{"compound": "quartz (SiO2)", "space_group": "P3_221", "method": "DFT-PBE", "energy difference ΔE with respect to the P41212 phase [meV per atom]": -7.90}